r2SCAN predicts that the (110) cubic BiNaCs2O3 surface (#198) has an ionisation energy of 3.8 eV. r2SCAN+U with independent particles and HSE06's gap, where absorption reaches 1 per μm predicts that Na2Ca6Mn8Si15H3O42(BO3) (P1) (gap: HSE06, wavelength: 589, thickness: 500) (remark: by direct transitions alone, 0.88 eV above the indirect gap) has an optical absorption edge taken at α = 1 μm⁻¹ of 4.98 eV. r2SCAN gives monoclinic V3Mg2Li4CsSi12O36 (#5) a volume per atom of 13 A^3/atom. PBEsol gives hexagonal Os3Re (#194) a compression modulus of 428 GPa.